{"compound": "Ca₂O₃V", "space_group": "#71", "system": "uniaxially strained by +1.6% along [010], zero transverse strain", "method": "r²SCAN+D3(BJ)", "calculated band gap [eV]": 2.16}
{"compound": "RbBaAs", "space_group": "P4/nmm", "method": "GGA-PBEsol", "calculated minimum direct energy gap [eV]": 0.696}
{"compound": "Ca₂Pt₃Sn", "space_group": "#166", "method": "GGA-PBEsol", "incompressibility [GPa]": 124}
{"compound": "CsInRbTe₂Tl", "space_group": "#6", "method": "LDA", "hole conductivity effective mass (directional harmonic mean) [m_0]": 0.787, "alloy formation enthalpy from the Pm parent compounds Cs₂TlInTe₂ and Rb₂TlInTe₂ [meV per atom]": -1.904}